First-principles data

r2SCAN on r2SCAN+rVV10 geometries gives a (001)-cut slab of θ-Al$_{2}$O$_{3}$ (C2/m) with 6 cationic layers and vacuum on both sides (Miller indices referred to a 11.8 × 2.9 × 5.6 Å cell, 2×1 surface cell, 3 H$_{2}$O adsorbed per 34 Å² cell on each surface) (remark: not checked against measurements) a ΔE vs. bulk α phase (R-3c) + free H$_{2}$O at 0 K of -32.9 meV per cation and an energy of the crystal that it was cut from relative to the bulk α (corundum, R-3c) phase of 54.6 meV per cation.